Simulation summary

Crystal & Space group & Case & Theory & Remark & Result & expt. \\
\hline
zinc-blende BP & F$\bar{4}$3m, cubic & (110)-oriented surface, film thickness 6.4 Å & SevenNet-l3i5 (machine-learned potential) & - & surface energy per unit area 1.61 J m⁻² & - \\
FePCl & Pmn2$_1$, orthorhombic & (100)-oriented surface, film thickness 6.6 Å & PBE & doubtful & electron work function 5.71 eV & - \\
Ta$_3$TiC$_3$ & R3m, rhombohedral & (11$\bar{2}$0)-oriented surface, film thickness 6.1 Å & PET-MAD-S 1.6 (machine-learned potential) & - & surface energy per unit area 3.71 J m⁻² & - \\
9R Li & R$\bar{3}$m, rhombohedral & (11$\bar{2}$0)-oriented surface, film thickness 4.6 Å & PBEsol & - & surface energy per unit area 0.50 J m⁻² & - \\
wurtzite CdO & P6$_3$mc, hexagonal & -1% biaxial strain in the (0001) plane & PBEsol0 & - & calculated max. energy gap near E$_F$ 1.859 eV; calculated HOMO-LUMO energy gap ΔE$_{HL}$ 1.859 eV & unstrained CdO (rocksalt, Fm-3m): band gap = 0.84 eV (300 K, indirect) \\
ordered Sn$_{0.5}$Ge$_{0.5}$Se$_2$ & I$\bar{4}$, tetragonal & +0.8% biaxial strain in the (001) plane & PBEsol & - & unit-cell edge length a 5.872 angstrom; cell length c 9.995 angstrom & - \\
NiCoB$_2$ & C2/m, monoclinic & manganese at the nickel position, on 1 of 6 sublattice sites & PET-OMat-S (machine-learned potential) & - & ΔE$_{sub}$ -0.58 eV & - \\
WS2 & - & Cl substituting for S in a sheet, under -2% of biaxial strain in its plane, 1 in 24 & PBE & - & unit-cell edge length a 3.123 angstrom; z$_{max}$ − z$_{min}$ of the atomic positions 3.325 angstrom; average distance from the dopant site to its 3 nearest neighbors 2.519 angstrom; ΔA$_{atom}$/A$_{atom}$ 0.000 % & - \\
AgCu$_3$Ni$_2$ & Amm2, orthorhombic & - & PBEsol & - & average distance between Ag and its 12 nearest neighbours 2.598 angstrom & - \\
ordered Sc$_{0.6}$In$_{0.4}$N & Immm, orthorhombic & - & PBE & - & hole conductivity effective mass (directional harmonic mean) 0.446 mₑ & - \\
ordered Mg$_{0.25}$Cd$_{0.25}$Hg$_{0.25}$Zn$_{0.25}$Te & I$\bar{4}$, tetragonal & - & PBE+D3(BJ) & - & ΔE$_f$ -0.36 eV/atom & - \\
Na3LiNb4N8 & R-3m & - & PBEsol & doubtful & hole conductivity effective mass (directional harmonic mean) 0.312 mₑ & - \\